| crystal | space group | method | min. optical phonon freq. at Γ (imag. as negative) [cm^-1] |
|---|---|---|---|
| IrO4Ta | #12 | MACE-MPA-0 (machine-learned potential) | 43.24 |
| double perovskite Ca2CrO6Sb | - | PBEsol | 111.9 |